Simulation summary

When a substrate-free Hf0.5Zr0.5O2 film with a thickness of 4 cation layers, cut parallel to the (001) plane of the polar Pca21 crystal (polar axis [001], Hf planes alternating with Zr planes, 1×2 cell, 1 × (O²⁻ adsorbed on the + face, O²⁻ removed from the − face) per 53 Å² cell) is calculated with one-shot HSE06 on r2SCAN+rVV10 orbitals and geometries (remark: not checked against measurements; it may have no barrier to the lower form; rough, as the bare film leaves this phase; only metastable), the energy change from the bare film (per pair of charges put on the faces, negative if favorable) is 2.862 eV.
When an isolated slab with 6 metal-atom layers built from bulk antipolar Pbca ZrO2 in the (100) orientation (indexed in a 10.1 × 5.3 × 5.1 Å basis, double-sided HF adsorption, 2 per side per 27 Å² cell) is calculated with PBEsol on r2SCAN+rVV10 geometries (remark: not checked against measurements; the bare film is only metastable), the energy change from the bare film (per HF taken up, negative if favorable) is -2.130 eV.
We ran one-shot HSE06 on r2SCAN+rVV10 orbitals and geometries on a substrate-free HfO2 film with a thickness of 6 cation layers, cut parallel to the (010) plane of the polar Pca21 crystal (c as the polar axis, 1 O removed from each side per 26 Å² cell, 2 F added for every O removed) (remark: not checked against measurements; the bare film is only metastable) and found that its energy change from the bare film (per O replaced by 2 F, taking up HF and giving off H2O, negative if favorable) is -2.513 eV and its change in ionisation energy from the bare film (from the bulk band edge, mean of both faces) is 1.23 eV.